First-principles data

When defect chalcopyrite CdAl₂Se₄ [I4̄, tetragonal] is calculated with r2SCAN+rVV10, the density is 4.49 g/cm³, the energy above competing phases is -22 meV/atom and the cohesive energy is 3.75 eV/atom. As measured, it has a density of 4.5 g/cm³ (tetragonal, chalcopyrite type, experimental).

We ran DFT (r2SCAN) on beta-HgS and found that its bulk modulus is 58 GPa. In the lab, HgS (α (cinnabar), P3121) shows a bulk modulus of 19.4 GPa (298 K).

We ran DFT (r2SCAN) on Hf₄GeSi₇ [P1̄, triclinic] and found that its energy of formation is -0.54 eV per atom.

When CaPd₂Au₃ [P6/mmm, hexagonal] is calculated with DFT (r2SCAN), the shear modulus is 45 GPa and the Young's modulus is 121 GPa.

When Ca₃Sn₂O₇ [Cmc2₁, orthorhombic] is calculated with hybrid DFT (HSE06), the calculated band gap is 4.49 eV.

When InNb16V15O80 [Cm] is calculated with DFT (r2SCAN), the energy of formation is -2.64 eV per atom.

When Pd3AgBe2 [P4/mmm] is calculated with DFT (r2SCAN), the density is 9.67 g/cm³, the energy above competing phases is -5 meV/atom, the cohesive energy is 4.26 eV/atom and the states at Fermi level is 0.23 per eV per atom.

When Sr₂ErBiO₆ [P2₁/c, monoclinic] is calculated with hybrid DFT (HSE06) (remark: 4f levels left out), the calculated least direct gap is 4.02 eV.